First-principles data

Compound, Symmetry, System, Theory, Remark, Overall reaction energy per removed atom [eV]
AlF3 bulk, R-3c, etch reaction AlF3(s) + Htfac(g) → AlF2(tfac)(g) + HF(g) (tfac = trifluoroacetylacetonate), r2SCAN+rVV10, -, 2.39
"HfO2(-111) (monoclinic, fluorinated surface, 18.3 F/nm²)", -, "reaction Hf* + 4 F* + PMe3(g) → Hf vacancy + HfF4(PMe3)(g) at a top Hf atom (originally bonded to 6 F; already out on the surface, 6.3 Å from its lattice site), 1.31 nm² supercell with the surface rebuilt", r2SCAN+rVV10, "not checked against measurements; the surface has many rebuilt forms, and lower ones may exist; the surface is metastable, as it has a lower form", 1.60
"(100) crystal plane of beta-phase ZrF4, as a surface", -, "reaction Zr* + 4 F* + NMe3(g) → Zr vacancy + ZrF4(NMe3)(g) at a top Zr atom (originally bonded to 6 F), 1.54 nm² surface cell", r2SCAN+rVV10, not checked against measurements, 2.22
SnF4 bulk, I4/mmm, etch reaction SnF4(s) + 4 HNMe2(g) → Sn(NMe2)4(g) + 4 HF(g), r2SCAN+rVV10, -, 4.51